Calculated properties

[r2SCAN] CaB2C2 in I4/mcm, No. 140, (103)-oriented surface: surface formation energy = 1.50 J m⁻²
[r²SCAN+rVV10] Au4InSb3 in P-6m2, (10-10) surface: surface formation energy = 0.72 J m⁻²
[r²SCAN+U] BaCr2O6 in Cmcm (remark: the magnetic order is undecided): highest magnetic moment on any atom = 0.85 Bohr magnetons, magnetization = 0.00 T, energetic preference for ferromagnetism over the lowest-lying alternative ordering = 0.0 meV per magnetic atom
[HSE06] Ba2PbCeO6 in P2_1/c, No. 14: calculated E_gap = 3.74 eV